Computed values

[HSE06] MgZrNi2 (P42/mmc): theoretical band gap = 0.00 eV